DFT results

CoSi-on-CoSi(100) thermal ALD (Co/Si-terminated starting surface, CoH(PF3)4 pulse, then SiCl4 pulse, then H2 pulse), doses: 10 Pa for 2 s then 100 Pa for 10 s then 100 Pa for 10 s, with 5 s purges; a mean-field microkinetic model on r2SCAN+rVV10//rev-vdW-DF2 (worse than guessing on published processes) (remark: this model missed its lab check; growth from the precursor alone may be false; the slab's lower magnetic state isn't used; no growth of CoSi; that may be false, as this functional puts deposition too far uphill); net Co growth per cycle (300 °C) 0.00 atoms/nm²; net Si growth per cycle (300 °C) 0.00 atoms/nm²; net Co growth per cycle (400 °C) 0.0088 atoms/nm²; net Si growth per cycle (400 °C) 0.018 atoms/nm²